First-principles data

amorphous WO3, one He atom, at one cell's bottleneck, centred 4.13 Å from the nearest atom of the undisturbed glass, closest contact He to O 4.14 Å by r²SCAN+rVV10 (remark: not checked against measurements; a learned potential made the glass; its cells are open ones, with large voids; the barrier is only a lower bound for its path; a lower path may be missing; the top is approximate, as no saddle converged) => energy barrier for permeation from the gas phase to the highest saddle point on the most favourable path through the glass -0.01 eV, diffusion barrier (highest point on the lowest-barrier path through the glass, relative to the lowest-energy site) 0.01 eV, change in the permeation barrier due to zero-point motion 0.01 eV
glassy TiSi$_{2}$O$_{6}$, one Ne atom, at one cell's bottleneck, in a ring of 3 Ti, 3 Si and 6 O atoms, centred 2.17 Å from the nearest atom of the undisturbed glass, closest contact Ne to O 2.45 Å by rev-vdW-DF2 on r²SCAN+rVV10 geometries (remark: not checked against measurements; a learned potential made the glass) => energy barrier for permeation from the gas phase to the highest saddle point on the most favourable path through the glass 0.63 eV, diffusion barrier (highest point on the lowest-barrier path through the glass, relative to the lowest-energy site) 0.74 eV
glassy Hf$_{2}$Si$_{2}$O$_{5}$N$_{2}$, one N2 molecule, at one supercell's bottleneck, with a closest N–Hf contact of 2.11 Å and its centre 1.81 Å from the nearest atom of the empty host by PBE0-D3(BJ) on r²SCAN+rVV10 geometries (remark: not checked against measurements; a learned potential made the glass; bonds of the glass change; for the intact gas, which may also react with the glass) => energy barrier for permeation from the gas phase to the highest saddle point on the most favourable path through the glass 4.12 eV, diffusion barrier (highest point on the lowest-barrier path through the glass, relative to the lowest-energy site) 3.13 eV
organosilicate glass (SiCOH) with CH2 as a quarter of its bridges (modelled as Si32C16O48H32), one NH3 molecule, at one cell's bottleneck, in a ring of 10 Si, 3 C and 7 O atoms, centred 2.07 Å from the nearest atom of the undisturbed glass, closest contact H to O 1.94 Å by r²SCAN+rVV10 (remark: not checked against measurements; the glass is a bond-switching model) => energy barrier for permeation from the gas phase to the highest saddle point on the most favourable path through the glass 0.27 eV, diffusion barrier (highest point on the lowest-barrier path through the glass, relative to the lowest-energy site) 0.75 eV, change in the permeation barrier due to zero-point motion 0.09 eV
glassy Al$_{2}$SiO$_{5}$, one Ne atom by PBE0-D3(BJ) on r²SCAN+rVV10 geometries (remark: not checked against measurements; a learned potential made the glass) => gas permeation barrier, taken as the maximum insertion energy along the easiest path through the glass with respect to the free gas (median of 5 supercells) 1.77 eV
glassy MgSiO$_{3}$, one H2O molecule, at one cell's bottleneck, in a ring of 1 Mg, 4 Si and 5 O atoms, centred 1.8 Å from the nearest atom of the undisturbed glass, closest contact H to O 1.57 Å by r²SCAN on r²SCAN+rVV10 geometries (remark: not checked against measurements; a learned potential made the glass; bonds of the glass change; for the intact gas, which may also react with the glass; a lower path may be missing) => energy barrier for permeation from the gas phase to the highest saddle point on the most favourable path through the glass 1.72 eV, diffusion barrier (highest point on the lowest-barrier path through the glass, relative to the lowest-energy site) 2.90 eV
glassy GeO$_{2}$, one H2O molecule, at one cell's bottleneck, in a ring of 11 Ge and 11 O atoms, centred 2.18 Å from the nearest atom of the undisturbed glass, closest contact H to O 1.89 Å by PBE0-D3(BJ) on r²SCAN+rVV10 geometries (remark: not checked against measurements; a learned potential made the glass) => energy barrier for permeation from the gas phase to the highest saddle point on the most favourable path through the glass -0.09 eV, diffusion barrier (highest point on the lowest-barrier path through the glass, relative to the lowest-energy site) 0.65 eV
amorphous HfAl2O5, one triplet O2 molecule, at one cell's bottleneck, in a ring of 3 Al, 1 Hf and 4 O atoms, centred 1.84 Å from the nearest atom of the undisturbed glass, closest contact O to O 2.11 Å by rev-vdW-DF2 on r²SCAN+rVV10 geometries (remark: not checked against measurements; a learned potential made the glass; bonds of the glass change; the search can miss sites where the gas takes an electron or reacts; for the intact gas, which may also react with the glass; the gas is partly an ion, which semilocal DFT favours; some of the gas's spin passes to the glass; another electronic state may be lower; a lower path may be missing) => energy barrier for permeation from the gas phase to the highest saddle point on the most favourable path through the glass 3.20 eV, diffusion barrier (highest point on the lowest-barrier path through the glass, relative to the lowest-energy site) 2.46 eV
glassy As$_{2}$Se$_{3}$, one HF molecule, at one supercell's bottleneck, with a closest H–Se contact of 2.03 Å and its centre 2.06 Å from the nearest atom of the empty host by PBE0-D3(BJ) on r²SCAN+rVV10 geometries (remark: not checked against measurements; a learned potential made the glass; a lower path may be missing) => energy barrier for permeation from the gas phase to the highest saddle point on the most favourable path through the glass 0.39 eV, diffusion barrier (highest point on the lowest-barrier path through the glass, relative to the lowest-energy site) 0.83 eV
amorphous SnO2, one Ne atom, at one cell's bottleneck, in a ring of 5 Sn and 5 O atoms, centred 1.67 Å from the nearest atom of the undisturbed glass, closest contact Ne to O 2.22 Å by rev-vdW-DF2 on r²SCAN+rVV10 geometries (remark: not checked against measurements; a learned potential made the glass) => energy barrier for permeation from the gas phase to the highest saddle point on the most favourable path through the glass 2.04 eV, diffusion barrier (highest point on the lowest-barrier path through the glass, relative to the lowest-energy site) 1.71 eV
glassy La$_{2}$Si$_{2}$O$_{7}$, one H2O molecule, at one cell's bottleneck, in a ring of 2 La, 3 Si and 5 O atoms, centred 1.6 Å from the nearest atom of the undisturbed glass, closest contact H to O 1.39 Å by PBE0-D3(BJ) on r²SCAN+rVV10 geometries (remark: not checked against measurements; a learned potential made the glass; bonds of the glass change; for the intact gas, which may also react with the glass; a lower path may be missing) => energy barrier for permeation from the gas phase to the highest saddle point on the most favourable path through the glass 0.98 eV, diffusion barrier (highest point on the lowest-barrier path through the glass, relative to the lowest-energy site) 1.99 eV
glassy GeSe$_{2}$, one H2O molecule, at one supercell's bottleneck, with a closest H–Se contact of 2.55 Å and its centre 2.38 Å from the nearest atom of the empty host by rev-vdW-DF2 on r²SCAN+rVV10 geometries (remark: not checked against measurements; a learned potential made the glass) => energy barrier for permeation from the gas phase to the highest saddle point on the most favourable path through the glass 0.06 eV, diffusion barrier (highest point on the lowest-barrier path through the glass, relative to the lowest-energy site) 0.46 eV
glassy InGaZnO$_{4}$, one Ne atom, at one cell's bottleneck, in a ring of 2 Ga, 2 In, 1 Zn and 5 O atoms, centred 1.46 Å from the nearest atom of the undisturbed glass, closest contact Ne to O 2.22 Å by PBE0-D3(BJ) on r²SCAN+rVV10 geometries (remark: not checked against measurements; a learned potential made the glass; bonds of the glass change; the top is approximate, as no saddle converged) => energy barrier for permeation from the gas phase to the highest saddle point on the most favourable path through the glass 2.59 eV, diffusion barrier (highest point on the lowest-barrier path through the glass, relative to the lowest-energy site) 2.11 eV
glassy GeSe, one N2 molecule, at one cell's bottleneck, in a ring of 10 Ge and 6 Se atoms, centred 2.32 Å from the nearest atom of the undisturbed glass, closest contact N to Se 2.79 Å by r²SCAN on r²SCAN+rVV10 geometries (remark: not checked against measurements; a learned potential made the glass) => energy barrier for permeation from the gas phase to the highest saddle point on the most favourable path through the glass 1.19 eV, diffusion barrier (highest point on the lowest-barrier path through the glass, relative to the lowest-energy site) 1.20 eV
hydrogenated amorphous silicon, with 10% H (modelled as H12Si108), one CH4 molecule, at one cell's bottleneck, in a ring of 10 Si atoms, centred 2.05 Å from the nearest atom of the undisturbed glass, closest contact H to Si 1.78 Å by PBE0-D3(BJ) on r²SCAN+rVV10 geometries (remark: not checked against measurements; a learned potential made the glass; bonds of the glass change; a lower path may be missing) => energy barrier for permeation from the gas phase to the highest saddle point on the most favourable path through the glass 4.81 eV, diffusion barrier (highest point on the lowest-barrier path through the glass, relative to the lowest-energy site) 5.06 eV
glassy GeS$_{2}$, one Ne atom, at one supercell's bottleneck, with a closest Ne–S contact of 2.80 Å and its centre 2.5 Å from the nearest atom of the empty host by PBE0-D3(BJ) on r²SCAN+rVV10 geometries (remark: not checked against measurements; a learned potential made the glass; the top is approximate, as no saddle converged) => energy barrier for permeation from the gas phase to the highest saddle point on the most favourable path through the glass 0.38 eV, diffusion barrier (highest point on the lowest-barrier path through the glass, relative to the lowest-energy site) 0.45 eV
glassy Y$_{2}$Si$_{2}$O$_{7}$, one Ne atom by r²SCAN on r²SCAN+rVV10 geometries (remark: not checked against measurements; a learned potential made the glass) => gas permeation barrier, taken as the maximum insertion energy along the easiest path through the glass with respect to the free gas (median of 5 supercells) 2.07 eV, overall diffusion barrier along the optimal minimum-energy path (MEP) through the glass, referenced to the lowest-energy site (5-cell median) 1.97 eV
low-density amorphous SiO$_{2}$, one NO molecule, at one supercell's bottleneck, with a closest N–O contact of 3.22 Å and its centre 3.23 Å from the nearest atom of the empty host by r²SCAN+rVV10 (remark: not checked against measurements; the glass is a bond-switching model; the search can miss sites where the gas takes an electron or reacts; the top is approximate, as no saddle converged) => energy barrier for permeation from the gas phase to the highest saddle point on the most favourable path through the glass -0.20 eV, diffusion barrier (highest point on the lowest-barrier path through the glass, relative to the lowest-energy site) 0.09 eV, change in the permeation barrier due to zero-point motion 0.01 eV
glassy Zr$_{2}$Al$_{2}$O$_{7}$, one N2 molecule by r²SCAN+rVV10 (remark: not checked against measurements; a learned potential made the glass; for the intact gas, which may also react with the glass; in some cells the gas is partly an ion, which semilocal DFT favours, or one of the path's saddles is unconfirmed, so the barrier may be too low, or a lower path may be missing, or the barrier is only a lower bound for its path) => gas permeation barrier, taken as the maximum insertion energy along the easiest path through the glass with respect to the free gas (median of 5 supercells) 4.97 eV, E$_{top}$ − E$_{gas}$ for permeation, ZPE included (highest point of the easiest path through the glass above the free-gas level, 5-cell median) 5.05 eV, overall diffusion barrier along the optimal minimum-energy path (MEP) through the glass, referenced to the lowest-energy site (5-cell median) 3.76 eV, median ZPE-corrected diffusion barrier over 5 cells, from the most stable site to the highest point of the easiest path through the amorphous network 3.77 eV
SiO$_{2}$ (amorphous, Si:OH = 6:1, model formula Si$_{36}$O$_{75}$H$_{6}$), one Cl2 molecule, at one supercell's bottleneck, with a closest Cl–H contact of 2.75 Å and its centre 2.2 Å from the nearest atom of the empty host by rev-vdW-DF2 on r²SCAN+rVV10 geometries (remark: not checked against measurements; the glass is a bond-switching model) => energy barrier for permeation from the gas phase to the highest saddle point on the most favourable path through the glass 0.82 eV, diffusion barrier (highest point on the lowest-barrier path through the glass, relative to the lowest-energy site) 1.39 eV
amorphous LaAlO3, one N2 molecule, at one cell's bottleneck, in a ring of 5 Al and 5 O atoms, centred 1.68 Å from the nearest atom of the undisturbed glass, closest contact N to O 2.39 Å by r²SCAN on r²SCAN+rVV10 geometries (remark: not checked against measurements; a learned potential made the glass; bonds of the glass change) => energy barrier for permeation from the gas phase to the highest saddle point on the most favourable path through the glass 2.93 eV, diffusion barrier (highest point on the lowest-barrier path through the glass, relative to the lowest-energy site) 1.98 eV
amorphous hydrogenated silicon carbonitride (a-SiCN:H) containing 21 at.% hydrogen (Si$_{46}$N$_{32}$C$_{26}$H$_{28}$ model), one NH3 molecule, at one cell's bottleneck, in a ring of 7 Si, 2 C and 5 N atoms, centred 1.33 Å from the nearest atom of the undisturbed glass, closest contact H to H 1.70 Å by rev-vdW-DF2 on r²SCAN+rVV10 geometries (remark: not checked against measurements; the glass is a bond-switching model; bonds of the glass change; for the intact gas, which may also react with the glass; counted from a lower form of the glass; a lower path may be missing) => energy barrier for permeation from the gas phase to the highest saddle point on the most favourable path through the glass 2.55 eV, diffusion barrier (highest point on the lowest-barrier path through the glass, relative to the lowest-energy site) 3.09 eV
glassy Ga$_{2}$O$_{3}$, one triplet O2 molecule by r²SCAN on r²SCAN+rVV10 geometries (remark: not checked against measurements; a learned potential made the glass; the search can miss sites where the gas takes an electron or reacts; in some cells the gas only turns or shifts at the saddle, or the gas is partly an ion, which semilocal DFT favours, or some of the gas's spin passes to the glass, or the barrier is only a lower bound for its path, or a lower path may be missing) => gas permeation barrier, taken as the maximum insertion energy along the easiest path through the glass with respect to the free gas (median of 5 supercells) 3.41 eV, overall diffusion barrier along the optimal minimum-energy path (MEP) through the glass, referenced to the lowest-energy site (5-cell median) 2.52 eV
glassy Nb$_{2}$O$_{5}$, one H2O molecule, at one supercell's bottleneck, with a closest H–O contact of 1.69 Å and its centre 1.93 Å from the nearest atom of the empty host by r²SCAN on r²SCAN+rVV10 geometries (remark: not checked against measurements; a learned potential made the glass; for the intact gas, which may also react with the glass) => energy barrier for permeation from the gas phase to the highest saddle point on the most favourable path through the glass 0.33 eV, diffusion barrier (highest point on the lowest-barrier path through the glass, relative to the lowest-energy site) 1.41 eV
H-containing amorphous SiOCN (11 at.% H, simulated as Si$_{40}$O$_{40}$N$_{18}$C$_{10}$H$_{14}$), one triplet O2 molecule, at one cell's bottleneck, in a ring of 12 Si, 5 C, 4 N and 3 O atoms, centred 1.34 Å from the nearest atom of the undisturbed glass, closest contact O to H 2.14 Å by r²SCAN on r²SCAN+rVV10 geometries (remark: not checked against measurements; the glass is a bond-switching model; the search can miss sites where the gas takes an electron or reacts; the barrier is only a lower bound for its path) => energy barrier for permeation from the gas phase to the highest saddle point on the most favourable path through the glass 0.72 eV, diffusion barrier (highest point on the lowest-barrier path through the glass, relative to the lowest-energy site) 0.84 eV
glassy HfO$_{2}$, one triplet O2 molecule, at one cell's bottleneck, in a ring of 4 Hf and 4 O atoms, centred 1.64 Å from the nearest atom of the undisturbed glass, closest contact O to O 2.11 Å by rev-vdW-DF2 on r²SCAN+rVV10 geometries (remark: not checked against measurements; a learned potential made the glass; bonds of the glass change; the search can miss sites where the gas takes an electron or reacts; for the intact gas, which may also react with the glass; the gas is partly an ion, which semilocal DFT favours; some of the gas's spin passes to the glass; a lower path may be missing) => energy barrier for permeation from the gas phase to the highest saddle point on the most favourable path through the glass 2.95 eV, diffusion barrier (highest point on the lowest-barrier path through the glass, relative to the lowest-energy site) 1.94 eV
glassy Sc$_{2}$O$_{3}$, one N2 molecule, at one cell's bottleneck, in a ring of 4 Sc and 4 O atoms, centred 1.25 Å from the nearest atom of the undisturbed glass, closest contact N to O 2.25 Å by r²SCAN on r²SCAN+rVV10 geometries (remark: not checked against measurements; a learned potential made the glass; bonds of the glass change; for the intact gas, which may also react with the glass; one of the path's saddles is unconfirmed, so the barrier may be too low; a lower path may be missing) => energy barrier for permeation from the gas phase to the highest saddle point on the most favourable path through the glass 4.23 eV, diffusion barrier (highest point on the lowest-barrier path through the glass, relative to the lowest-energy site) 2.86 eV
glassy MgAl$_{2}$O$_{4}$, one triplet O2 molecule, at one supercell's bottleneck, with a closest O–Al contact of 2.02 Å and its centre 1.05 Å from the nearest atom of the empty host by PBE0-D3(BJ) on r²SCAN+rVV10 geometries (remark: not checked against measurements; a learned potential made the glass; bonds of the glass change; the search can miss sites where the gas takes an electron or reacts; for the intact gas, which may also react with the glass; what the saddle joins is unconfirmed; the gas is partly an ion, which semilocal DFT favours; some of the gas's spin passes to the glass; another electronic state may be lower; a lower path may be missing; the top is approximate, as no saddle converged) => energy barrier for permeation from the gas phase to the highest saddle point on the most favourable path through the glass 4.21 eV, diffusion barrier (highest point on the lowest-barrier path through the glass, relative to the lowest-energy site) 2.59 eV